Computed values

According to PBEsol at r2SCAN's lattice, copper incorporated on the zinc sublattice next to lithium at an interstitial site in zincite (zinc oxide) (defect charge 0, Cs point symmetry) has a mean distance from Li to 2 O neighbours (for the defect's Li) of 1.855 Å.